{"compound": "zinc blende Al0.67Sc0.33N with Mg on 12.5% of the cation sites and compensating vacancies on 4.17% of the N sites", "system": "stress-free, one quasi-random Al26Sc16Mg6N46 cell", "method": "r2SCAN", "remark": "not checked against measurements", "energy relative to the wurtzite-type (B4) structure [meV per formula unit]": 126.6}
{"compound": "a single Cu adatom on Rh(111) with a quarter monolayer of S", "method": "PBEsol", "remark": "not checked against measurements; the added element's arrangement is assumed", "lowest hopping diffusion barrier [eV]": 0.261}
{"compound": "baddeleyite-type HfO₂", "system": "N_O-Hᵢ associate, charge -1, spin 1/2, on the O site with 3 Hf at a mean 2.08 Å, about C1 symmetry, nucleus: Hf with 7 O at 2.02 to 2.26 Å, 3.31 Å from the atom with the most spin", "method": "r2SCAN on HSE06 geometries", "remark": "this charge is never the stable one", "Voronoi atomic spin population ρ [electrons]": 0.072}
{"compound": "an isolated pair of neutral Ne and La atoms", "system": "lowest electronic state found, relative to the separate atoms", "method": "scalar-relativistic LDA", "remark": "not checked against measurements", "interaction energy at a separation of 3 Å [eV]": -0.008}
{"compound": "the gas-phase reaction AlH(CH3)Br → AlHBr + CH3", "method": "ωB97M-V//PBE0-D3(BJ)", "remark": "not checked against measurements", "ΔrH(298 K) [kJ/mol]": 352.6}
{"compound": "low-density a-InGaZnO₄ model with ρ = 5.53 g·cm⁻³", "system": "O atom (bonded to 2 Ga and 1 Zn; 2.98 Å from the defect) at interstitial H (charge -1; as a hydroxyl; nearest metals Zn at 2.4 Å, Zn at 2.5 Å, Zn at 2.6 Å, In at 3.3 Å and Ga at 3.4 Å)", "method": "LAK on r2SCAN geometries", "remark": "such values missed their lab check; a learned potential made the glass; it may ionize in a larger cell; metals trap two of the electrons, and in HSE06 such forms are almost never as stable as charge +1; includes a lasting rearrangement of the glass", "NQCC C_Q for ¹⁷O [MHz]": 4.23}
{"compound": "[TiO(H₂O)₅]²⁺(aq) ⇌ [Ti(OH)₃(H₂O)₃]⁺(aq) + H⁺(aq)", "method": "ωB97M-V/SMD//B3LYP-D4 with 12 explicit outer waters plus a DLPNO-CCSD(T) correction found without them", "remark": "the same calculation in ωB97M-V/SMD missed its lab check; the method's mean absolute error on like measurements is 1.9 log units", "acid ionization constant (pK_a) at 25 °C": 8.9}
{"compound": "O3 adsorbed on a free monolayer of WS2", "system": "coverage 0.72 per nm², intact", "method": "r2SCAN+rVV10", "Bader charge on the adsorbate (net, positive for electron loss) [e]": -0.12, "ΔE_vac on adsorption [eV]": 0.15}
{"compound": "one Mo atom on free-standing monolayer 1H-MoS2 with a vacancy of one Mo and three of its S neighbours (cut from the upper face)", "method": "r2SCAN+rVV10", "remark": "this method missed its lab check", "binding energy at the global-minimum site with respect to the free atom, positive if bound [eV]": 7.01, "most favourable site energy per Mo atom relative to bulk Mo [eV]": -1.02, "energy of the lowest-energy site referenced to the adatom on the pristine sheet [eV]": -5.83}
{"compound": "ordered Hf₀.₅Zr₀.₅O₂", "space_group": "Pc, No. 7", "system": "Co_Hf center, total magnetic moment 4 μB for q = -1 and 3 μB for q = -2", "method": "r2SCAN", "remark": "such values missed their lab check", "emission FWHM at 0 K for electron capture in charge state -1 [eV]": 0.54}
{"compound": "gaseous SbMe⁺", "system": "doublet, cation of: methylantimony", "method": "ωB97X-D3(BJ)", "interatomic distance d(Sb-C) [Å]": 2.087}
{"compound": "Ti(C2H5)CpCl2 adsorbed on Al-terminated γ-TiAl(110)", "method": "rev-vdW-DF2", "Bader charge on the adsorbate (net) [e]": -1.86, "ΔΦ (after minus before adsorption) at one adsorbate per 1.83 nm² [eV]": -0.10, "highest harmonic vibrational frequency of the adsorbate [1/cm]": 3144}
{"compound": "ZnCl* dissociation to Zn* and Cl* on the Ir(111) surface", "method": "harmonic transition-state theory on r2SCAN+rVV10//rev-vdW-DF2", "remark": "the same calculation in rev-vdW-DF2 missed its lab check on barriers", "lg(k_fwd/s⁻¹) at 200 °C": 6.1, "lg(k_fwd/s⁻¹) at 300 °C": 7.1, "lg(k_fwd/s⁻¹) at 400 °C": 7.8, "log10 of the reverse rate constant in s⁻¹ at 300 °C, per site at unit coverages": 9.8}
{"compound": "Rh4Al13", "space_group": "C2/m", "method": "RPBE//rev-vdW-DF2", "ΔHf(298 K), harmonic approximation [eV per atom]": -0.595}
{"compound": "oxygen-deficient antipolar Pbca Hf₀.₅Zr₀.₅O₂ with cation fractions of 12.5% La and 6.25% Ge compensated by vacancies at 3.12% of the oxygen positions", "system": "fully relaxed, single Hf₁₃Zr₁₃La₄Ge₂O₆₂ SQS", "method": "HSE06 on r2SCAN+rVV10 geometries", "remark": "not checked against measurements", "energy relative to the polar orthorhombic Pca2_1 phase [meV per formula unit]": 12.3}
{"compound": "polar orthorhombic Hf₀.₅Zr₀.₅O₂ (space group Pca2₁)", "system": "(111) film, -1% epitaxial strain, one Hf₁₆Zr₁₆O₆₄ SQS supercell", "method": "r2SCAN+rVV10", "remark": "not checked against measurements", "one third of the trace of the static dielectric tensor at fixed strain": 22.2, "clamped out-of-plane dielectric constant of the film (static)": 22.9, "mean optical dielectric constant": 4.91, "clamped static relative permittivity along a (long axis)": 19.5, "constant-strain static dielectric constant, b-axis component": 23.9, "polar-axis (c) static dielectric constant, strain-clamped": 23.2}
{"compound": "gas-phase negative ion formation via e⁻ + TaF₃(OH) → TaF₂(OH)⁻ + F", "method": "r2SCAN-D4//ωB97X-D3(BJ)", "remark": "not checked against measurements", "0 K thermochemical threshold energy [eV]": 5.47}
{"compound": "diamond cubic Si", "space_group": "Fd-3m", "system": "Ge on Si's site next to interstitial H, net spin 0 μB at charge +1 and 1 μB at charge 0", "method": "r2SCAN", "remark": "one charge is never the lowest (negative U); such values missed their lab check", "emission FWHM at 0 K for electron capture in charge state +1 [eV]": 0.07, "full width at half maximum of the emission band at 0 K for hole capture at charge 0 [eV]": 0.07}
{"compound": "tetragonal ZrO₂:Sc,Mo (P42/nmc, 6.25% Sc and 3.12% Mo relative to all cations)", "system": "fully relaxed, single Zr₂₉Sc₂MoO₆₄ SQS", "method": "LDA", "remark": "not checked against measurements", "mean optical dielectric constant": 5.66}
{"compound": "aqueous cleavage of the Si-H bond of Si(SiH3)(PH2)(OH)-H (a cluster model of silicon with phosphorus) by HF", "system": "3 additional explicit water molecules, 1 M etchant, associative mechanism", "method": "B3LYP-D4/C-PCM", "remark": "this method missed its lab check", "free energy difference at 25 °C between the two points that fix the ωB97M-V barrier (upper minus lower) [kJ/mol]": 74.2}
{"compound": "the aqueous reaction CH3C(O)OOH + SiF2(SiH3)2 → CH3COOH + SiF2(SiH3)(OSiH3)", "system": "undissociated molecules at 1 mol/L in pure water, no explicit solvent", "method": "LC-ωPBE-D3(BJ)/SMD//B3LYP-D4", "remark": "checked against only a few measurements", "Gibbs free energy of reaction at 25 °C [kJ/mol]": -543.3}
{"compound": "(110) 180° domain wall in tetragonal PbTiO₃", "method": "r2SCAN+rVV10", "remark": "not checked against measurements", "theoretical band gap (of a single domain, on the supercell's k-mesh) [eV]": 2.04, "theoretical band gap (with the walls, on the supercell's k-mesh) [eV]": 2.05, "VBM shift relative to a single domain [eV]": -0.04, "conduction band minimum relative to that of a single domain [eV]": -0.02}
{"compound": "a-In–Ga–Zn–O with cation ratio In:Ga:Zn = 10:1:1", "system": "O atom (bonded to 4 In; to 3 In without the defect; 3.73 Å from the defect) at an O vacancy (charge 0; the missing O was bonded to 3 In; nearest metals In at 1.8 Å, In at 1.8 Å, In at 3.0 Å, In at 3.2 Å and In at 3.5 Å)", "method": "LAK on r2SCAN geometries", "remark": "such values missed their lab check; a learned potential made the glass", "NQCC C_Q for ¹⁷O [MHz]": -2.18}
{"compound": "one additional O atom incorporated in an amorphous Ti₄₂Si₈N₅₀ matrix", "system": "mean over sampled cells, zero-point vibrations neglected", "method": "RPBE on rescaled r2SCAN geometries", "remark": "not checked against measurements; a saddle's energy may be too low, if the glass itself settled; for H in metallic glasses such barriers are mostly above the measured ones; a learned potential made the glass", "activation energy for permeation per atom relative to triplet O₂ gas [eV]": -1.42, "diffusion activation energy ED [eV]": 2.52}